First-principles data

Crystal; Space group; Theory; Remark; Highest phonon wavenumber at q = 0 (without LO–TO splitting) [cm-1]
Sn₅Se₅S; C2/m, monoclinic; r2SCAN+rVV10; "has imaginary modes; without LO-TO splitting"; 156
potassium dititanate; C2/m, monoclinic; r2SCAN; "has imaginary modes; without LO-TO splitting"; 907
Tl2TeBr6; P4/mnc; r2SCAN+rVV10; "has imaginary modes; without LO-TO splitting"; 189
RuOCl₂; Immm, orthorhombic; r2SCAN+rVV10; without LO-TO splitting; 684